When Ti₂FePtSb₂ (Fdd2) is calculated with HSE06, the computed largest Eg near the Fermi energy is 1.595 eV and the computed E_gap (HOMO-LUMO) is 1.595 eV.
We ran vdW-DF-cx on O on the F site (next to 1 Al) in Na₂MgAlF₇ (Imma) (1 in every 28 substituted) (remark: doubtful) and found that its computed largest Eg near the Fermi energy is 4.611 eV.
When Cd on the Zn site in YInZnS₃ (Cmcm) (1 in every 6 substituted) is calculated with HSE06, the computed largest Eg near the Fermi energy is 2.527 eV and the computed E_gap (HOMO-LUMO) is 2.527 eV.
We ran HSE06+SOC on Ge on the Sn site in LiSnBr₃ (R3c) (1 in every 8 substituted) and found that its computed largest Eg near the Fermi energy is 3.815 eV and its computed E_gap (HOMO-LUMO) is 3.815 eV.
We ran HSE06 on Ti on the Ge site in phenacite-type germanium(IV) nitride (1 in every 12 substituted) and found that its computed largest Eg near the Fermi energy is 3.848 eV and its computed E_gap (HOMO-LUMO) is 3.848 eV.
We ran PBEsol on Al on the Sc site in Y₃ScO₆ (Cmc2₁) (1 in every 4 substituted) and found that its computed largest Eg near the Fermi energy is 4.121 eV and its computed E_gap (HOMO-LUMO) is 4.121 eV.
We ran mTASK on a neutral vacant O site (site 4 of 4) in CdZn₆O₇ (Imm2) (28-atom supercell) and found that its computed largest Eg near the Fermi energy is 1.736 eV and its computed E_gap (HOMO-LUMO) is 1.736 eV.
We ran HISS on a 2D sheet of bismuth selenobromide (BiSeBr) and found that its computed largest Eg near the Fermi energy is 2.468 eV and its computed E_gap (HOMO-LUMO) is 2.468 eV.